Computed values

| crystal | symmetry | system | functional | remark | result |
|---|---|---|---|---|---|
| SrO2 | Cmcm, no. 63 | - | r²SCAN | - | average electronic part of the relative permittivity 2.665; n∞ (orientational average) 1.632 |
| Ag2AlBTe2Se2 | C2, no. 5 | - | GGA-PBEsol | doubtful | average electronic part of the relative permittivity 9.503; n∞ (orientational average) 3.083 |
| HgTlInSnI4 | Cm | - | r²SCAN | - | average electronic part of the relative permittivity 7.114; n∞ (orientational average) 2.667 |
| ordered Mg0.5Cd0.5S | Cm, no. 8 | - | r²SCAN | - | average electronic part of the relative permittivity 4.513; n∞ (orientational average) 2.124 |
| BaMg7O8 | P-6m2, no. 187 | - | AK13 | - | average electronic part of the relative permittivity 3.262; n∞ (orientational average) 1.806 |
| Hf2GeN4 | I-42d, no. 122 | - | GGA-PBEsol | - | average electronic part of the relative permittivity 7.787; n∞ (orientational average) 2.791; signed birefringence (nε − nω) 0.115 |
| CsNa2LaI6 | R3, no. 146 | - | r²SCAN+D3(BJ) | - | average electronic part of the relative permittivity 3.232; n∞ (orientational average) 1.798; signed birefringence (nε − nω) -0.003 |
| MgTe | F-43m | - | GGA-PBEsol | - | average electronic part of the relative permittivity 5.583; n∞ (orientational average) 2.363; signed birefringence (nε − nω) 0.000 |
| CuAuV2O6 | R3, no. 146 | - | GGA-PBEsol | doubtful: it relaxed to a cell whose proportions differ from the given one's by over 8% | average electronic part of the relative permittivity 16.81; n∞ (orientational average) 4.100 |
| Mg2Zn2CdO5 | Cm, no. 8 | - | r²SCAN+D3(BJ)-ATM | - | average electronic part of the relative permittivity 3.872; n∞ (orientational average) 1.968 |
| Ba2Ti3O8 | C2/m | - | GGA-PBEsol | - | average electronic part of the relative permittivity 4.912; n∞ (orientational average) 2.216 |
| NaKTe | F-43m, no. 216 | - | AK13 | - | average electronic part of the relative permittivity 2.873; n∞ (orientational average) 1.695; signed birefringence (nε − nω) 0.000 |
| Na2CdSnSeS3 | P1 | - | r²SCAN+D3(BJ) | - | average electronic part of the relative permittivity 4.324; n∞ (orientational average) 2.079 |
| ZnSiPSb | Cc | -0.75% biaxial strain in the (001) plane | r²SCAN | doubtful | average electronic part of the relative permittivity 12.23; n∞ (orientational average) 3.498 |
| Tl4AgBr3I2 | C2/m, no. 12 | in the unit cell of Tl4InBr3I2 | GGA-PBEsol | - | average electronic part of the relative permittivity 5.518; n∞ (orientational average) 2.349 |
| MgCdSe2 | Pc | - | GGA-PBEsol | doubtful | average electronic part of the relative permittivity 6.620; n∞ (orientational average) 2.573 |
| BaSrBiF | P4/nmm, no. 129 | - | GGA-PBEsol | doubtful | average electronic part of the relative permittivity 7.798; n∞ (orientational average) 2.792 |
| BaSr2In4O9 | R32, no. 155 | - | r²SCAN | - | average electronic part of the relative permittivity 4.120; n∞ (orientational average) 2.030; signed birefringence (nε − nω) 0.037 |
| Cs4AuCuAs2 | C2/m | +0.75% uniaxial strain along [100] | r²SCAN | doubtful | average electronic part of the relative permittivity 6.311; n∞ (orientational average) 2.512 |
| SiGeO4 | I-4 | - | r²SCAN+D3(BJ) | - | average electronic part of the relative permittivity 2.406; n∞ (orientational average) 1.551; signed birefringence (nε − nω) 0.011 |
| CaCu2SiSe4 | I-42m, no. 121 | - | GGA-PBEsol | doubtful | average electronic part of the relative permittivity 8.286; n∞ (orientational average) 2.878 |
| ZnInGaSe3Te | P1, no. 1 | - | r²SCAN | - | average electronic part of the relative permittivity 7.164; n∞ (orientational average) 2.676 |
| Cs4H3Br | Pmmm, no. 47 | - | GGA-PBEsol | - | average electronic part of the relative permittivity 2.994; n∞ (orientational average) 1.730 |
| CdInGaSe2Te2 | C2, no. 5 | under 3 GPa pressure | GGA-PBEsol | doubtful | average electronic part of the relative permittivity 9.777; n∞ (orientational average) 3.127 |
| BaAg2SiSTe3 | Cm, no. 8 | - | GGA-PBEsol | doubtful | average electronic part of the relative permittivity 9.023; n∞ (orientational average) 3.004 |
| LaPdAs | F-43m, no. 216 | - | GGA-PBEsol | doubtful | average electronic part of the relative permittivity 17.31; n∞ (orientational average) 4.161 |
| Pb3HgSTe3 | Pm, no. 6 | - | GGA-PBEsol | doubtful | average electronic part of the relative permittivity 14.31; n∞ (orientational average) 3.782 |
| FrAgCu2TeSe | Cm, no. 8 | 1/1 superlattice | r²SCAN | - | average electronic part of the relative permittivity 4.999; n∞ (orientational average) 2.236 |
| Ac4Se3SCl4 | P-43m, no. 215 | - | r²SCAN | - | average electronic part of the relative permittivity 4.501; n∞ (orientational average) 2.122; signed birefringence (nε − nω) 0.000 |
| Ga4SeSTe4 | P1, no. 1 | - | GGA-PBEsol | doubtful | average electronic part of the relative permittivity 9.493; n∞ (orientational average) 3.081 |
| InAl4Sb5 | Cm | on the lattice of GaAl4Sb5 | GGA-PBEsol | doubtful | average electronic part of the relative permittivity 12.36; n∞ (orientational average) 3.515 |
| Ca4AsS2Cl | I4/mmm, no. 139 | - | GGA-PBEsol | doubtful | average electronic part of the relative permittivity 6.072; n∞ (orientational average) 2.464 |